Calculated properties

MgO2Sn [Imma] by r²SCAN+D3(BJ)-ATM → volume 16.4 Å³ per atom